DFT results

- chalcopyrite As2BeGe: HSE06 κL along a at 300 K (HSE06, BTE) 50.98 W m⁻¹ K⁻¹, lattice contribution to the thermal conductivity along b at 300 K (Boltzmann transport, HSE06 hybrid functional) 50.98 W m⁻¹ K⁻¹, c-axis lattice thermal conductivity at 300 K from the Boltzmann transport equation with HSE06 49.99 W m⁻¹ K⁻¹, phonon mean free path at which the normalized cumulative κL reaches 0.5 (BTE with HSE06, T = 300 K) 513.6 nm, average lattice thermal conductivity without isotope scattering at 300 K from the Boltzmann transport equation using HSE06 53.54 W m⁻¹ K⁻¹, four-phonon scattering fraction for heat-carrying phonons at 300 K (BTE, HSE06) 6.0 %
- magnesium zinc nitride (Mg5ZnN4) in No. 59: HSE06 κL along a at 300 K (HSE06, BTE) 8.03 W m⁻¹ K⁻¹, lattice contribution to the thermal conductivity along b at 300 K (Boltzmann transport, HSE06 hybrid functional) 5.35 W m⁻¹ K⁻¹, c-axis lattice thermal conductivity at 300 K from the Boltzmann transport equation with HSE06 7.65 W m⁻¹ K⁻¹, phonon mean free path at which the normalized cumulative κL reaches 0.5 (BTE with HSE06, T = 300 K) 34.4 nm, average lattice thermal conductivity without isotope scattering at 300 K from the Boltzmann transport equation using HSE06 7.14 W m⁻¹ K⁻¹, four-phonon scattering fraction for heat-carrying phonons at 300 K (BTE, HSE06) 7.3 %